Calculated properties

Q: What does DD-PBE0 on HSE06 geometries give for the nitrogen interstitial in 3C-SiC (3C polytype, charge +2, spin 1/2, about C2v symmetry, nucleus: N with 1 C at 1.26 Å and 2 Si at 1.85 Å, part of the defect and with the most spin)?
A: The isotropic ¹⁴N hyperfine coupling a is 17.8 MHz, the axial ¹⁴N hyperfine coupling b (A∥ = a + 2b) is 26.8 MHz, the quadrupole coupling eQVzz/h of ¹⁴N is 1.91 MHz and the net spin on the atom (in its Voronoi cell) is 0.471 electrons.